Simulation summary

[r2SCAN+rVV10] acetone adsorbed on bare Ge(100), with buckled dimers (p(2×2)), coverage 0.78 per nm², intact: minimum C-Ge distance between adsorbate C and surface Ge = 2.09 Å, minimum O-Ge distance between adsorbate O and surface Ge = 1.85 Å, maximum adsorption-induced C–O bond length change = 0.212 Å